| compound | system | theory | remark | core-level C 1s binding-energy shift (relative to C bonded to 3 H and N in gaseous Hf(NMe2)4) [eV] |
|---|---|---|---|---|
| β-Si3N4 (0001) facet functionalized with NH2 at 6.0/nm² and NH at 6.0/nm² | C atom (in C4H15HfN4; bonded to 3 H and N; one of 4 alike) of the adsorbed product of the step N-Hf(NMe2)3* + N2H4 → N-Hf(NMe2)2(NHNH2)* + HNMe2 (earlier: Hf(NMe2)4 binds at N-H and loses NMe2 as HNMe2), θ = 0.67 nm⁻² | HSE06 ΔSCF on r2SCAN+rVV10 geometries | not checked against measurements; the product may have lower forms | -1.78 |